Simulation summary

Co$_{2}$Al$_{5}$ (P6$_{3}$/mmc), vanadium-on-aluminum substitution (next to 6 Al and 6 Co), 1/20 substitution / r2SCAN+rVV10 / ΔE$_{sub}$ 0.65 eV
HfTiS$_{4}$ (C2/m), atomically thin sheet, number of layers: 1 / r2SCAN+D3(BJ) / E$_{vac}$ − E$_{CBM}$ 5.69 eV
Ru$_{2}$Pt$_{3}$(10-11) slab (R-3m), 7.0 Å thick layer / DFT (r2SCAN) / mean nearest-neighbour distance 2.599 angstrom / film thickness t from the outermost nuclear positions 5.493 angstrom / shortest interatomic distance 2.507 angstrom
SrPtCu$_{4}$ (P-6m2) / DFT (r2SCAN) / unit-cell parameter a 5.244 angstrom / c-axis length 4.090 angstrom
V$_{2}$WB$_{6}$ (P6/mmm), neutral $\mathrm{v_{B}}$, 27-atom cell, chemical potentials of the pure elements / DFT (PBEsol) / formation enthalpy -0.02 eV
CaTi2WO8 (C2/m), (100) surface, 10.5 Å film / PET-OMAD-S (machine-learned potential) / surface energy γ 0.55 J/m^2
Mg2IrZn2 (C2/c), (001) surface, 9.9 Å film / BLYP / electron work function 3.14 eV
orthorhombic barium vanadium sulfide(110) slab, 11.5 Å thick layer / PBEsol+DMFT / maximum PM-phase persistent d-shell moment 0.952 μ_B / highest instantaneous on-site magnetic moment of the d electrons 1.899 μ_B / mass enhancement m*/m 1.802
Pt$_{9}$InSn$_{2}$ (P4/mmm) / DFT (r2SCAN) / DOS near E$_{F}$ (about ±0.4 eV) 0.439 states/eV per atom
Hf2CSn (R3m), (11-20) surface, 8.2 Å film / DFT (PBEsol) / DOS near E$_{F}$ (about ±0.2 eV) 0.469 states/eV per atom
Y$_{2}$Pd$_{2}$In (P4/mbm), $\mathrm{Li_{Pd}}$, 1/12 substitution / DFT (r2SCAN) / unit-cell parameter a 7.750 angstrom / c-axis length 3.681 angstrom / average bond length at the dopant site (9 nearest neighbors) 2.991 angstrom / atomic volume change ΔΩ/Ω$_{0}$ 0.592 %
BaZnGe$_{3}$(100) slab (I4mm), 7.1 Å thick layer / DFT (PBEsol) (remark: doubtful) / DOS near E$_{F}$ (about ±0.2 eV) 0.296 states/eV per atom
ZrNb2VN4 (Pmm2), Sb substituting for Nb (site 1 of 2), 25% Sb / PBEsol+DMFT / maximum PM-phase persistent d-shell moment 0.217 μ_B / highest instantaneous on-site magnetic moment of the d electrons 1.726 μ_B
Al8Si (I4/mmm), (101) surface, 10.8 Å film / hybrid DFT (HSE06) (remark: doubtful: it includes the strain energy of another functional's geometry) / surface energy γ 1.01 J/m^2
ScHfN$_{2}$(11-20) slab (R-3m), 7.9 Å thick layer / PET-OMat-S (machine-learned potential) / surface energy γ 2.55 J/m^2
Pt$_{5}$GaP (P4/mmm) / MGGAC / DOS near E$_{F}$ (about ±0.4 eV) 0.183 states/eV per atom